DFT (PBEsol) run on La2MnSb4 in P-4m2, neutral Sb vacancy (site 2 of 3), 28-atom cell finished: density of states N(E) averaged over approximately EF ± 0.4 eV = 0.512 states/eV per atom, total spin moment per cell = 0.004 μB, max. atomic spin moment ms = 3.304 μB
DFT (PBEsol) run on hexagonal zirconium oxide Zr₃O in P6₃22, neutral missing oxygen atom, calculated in a cell of 24 atoms finished: density of states N(E) averaged over approximately EF ± 0.4 eV = 0.738 states/eV per atom
revPBE run on rhombohedral GeSi₇ in R3 finished: density of states N(E) averaged over approximately EF ± 0.4 eV = 0.124 states/eV per atom
TPSS run on SrPd2As2 in I4/mmm, Ag substituting for Pd, 10% Ag finished: density of states N(E) averaged over approximately EF ± 0.4 eV = 0.397 states/eV per atom
LAK run on C15 YIr2 in Fd-3m, neutral Ir-on-Y antisite, 24-atom cell finished: density of states N(E) averaged over approximately EF ± 0.4 eV = 0.753 states/eV per atom
DFT (r2SCAN) run on KFe2As2 in I4/mmm, neutral K vacancy, 25-atom cell finished: density of states N(E) averaged over approximately EF ± 0.4 eV = 0.626 states/eV per atom, spin polarization around the Fermi energy = -49.87 %, total spin moment per cell = 10.47 μB, max. atomic spin moment ms = 1.704 μB
DFT (LDA) run on WC-type tantalum(III) nitride, substitutional selenium on the nitrogen site, 1/18 substitution finished: density of states N(E) averaged over approximately EF ± 0.4 eV = 0.083 states/eV per atom
DFT (PBEsol) run on orthorhombic MoB₄ (molybdenum tetraboride) in Immm, neutral missing boron atom, calculated in a cell of 40 atoms finished: density of states N(E) averaged over approximately EF ± 0.4 eV = 0.186 states/eV per atom